First-principles data

We ran DD-PBE0 on HSE06 geometries on Zr on Hf's site in HfO2 (space group Pca21) (charge -1, spin 1/2, about C1 symmetry, nucleus: Zr with 7 O at 2.10 to 2.29 Å, part of the defect and with the most spin) (remark: not checked against measurements; the electron may be partly the host's own) and found that its CQ(⁹¹Zr) is 33.4 MHz.